Simulation summary

Compound; Space group; System; Functional; Result
Ag₂SrBaP₂; #164; -3.6% biaxial strain in the (0001) plane, other dimensions held; PET-MAD-S 1.6 (machine-learned potential); lowest optical phonon at the zone centre (negative if imaginary) 85.34 cm⁻¹
Ta3Nb3Ir2; Pmm2; -; SevenNet-0 (machine-learned potential); volume 17 Å³/atom